When Mn substituting for Sc at the Σ11 (113)[1-10] symmetric tilt grain boundary in L12 Al3Sc (0.9 solute atoms per nm²) is calculated with PBEsol (remark: not checked against measurements), the segregation energy relative to the equivalent site in bulk Al3Sc (negative if bound), most stable site is -0.67 eV.